DFT results

compound	symmetry	system	functional	remark	result	observed
YTlSe2	P63/mmc	+1% (0001) biaxial strain	PBEsol	-	computed E_g^dir 1.911 eV	-
zinc-blende ZnS	-	-2% (111) biaxial strain	r2SCAN	-	computed electronic band gap 2.76 eV	unstrained ZnS (cubic, F-43m): band gap = 3.68 eV (298 K)
V2AlC MAX phase	-	biaxially strained by -1.5% in the (10-10) plane, cell otherwise fixed	r2SCAN	-	electron-phonon coupling constant λ 0.308; electron mean free path λ (300 K) 7.771 nm	-
CsRb3Na2P2	P3m1	-	LDA (VWN)	doubtful: it includes the strain energy of another functional's geometry	alloy formation enthalpy from the P63/mmc parent compounds Rb2NaP and Cs2NaP 3.420 meV atom⁻¹	-
InGaAl2N4	R-3m	-3% uniaxial strain along [0001]	r2SCAN	-	mean atomic volume 9.4 Å³/atom	-
Sn2CuIn	P4/mmm	-	LDA	-	E_form 0.22 eV atom⁻¹	-
CsLiMnTe2	I-4m2	-1.6% (001) biaxial strain	HSEsol	not the ground state	mean atomic volume 31.3 Å³/atom	-
Ca3Pd2	Immm	-	MS0	-	computed electronic band gap 0.00 eV	-